First-principles data

Ru(PhEt)(chd) adsorbed on Ru(10-15) precovered with 5.9 O per nm², 1.69 nm² cell, PhEt: ethylbenzene, chd: 1,3-cyclohexadiene / rev-vdW-DF2 (remark: a bond is so stretched that an adsorbate may be little more than its pieces; the layer rearranges into a higher form than its reference, and a lower one may exist; the search may have missed a lower arrangement of the layer) / shortest bond from adsorbate Ru to surface Ru: 2.54 Å / shortest bond from adsorbate C to surface Ru: 2.16 Å / longest C-C bond length within the adsorbate: 1.54 Å / Ru-H bond length within the adsorbate: 1.96 Å / Ru-C bond length within the adsorbate: 2.16 Å
RuO adsorbed on Al/Ru-terminated RuAl(110) / rev-vdW-DF2 (remark: some starts fell apart, so it may be short-lived) / shortest bond from adsorbate Ru to surface Ru: 2.38 Å / shortest bond from adsorbate Ru to surface Al: 2.67 Å / Ru-O bond length within the adsorbate: 1.70 Å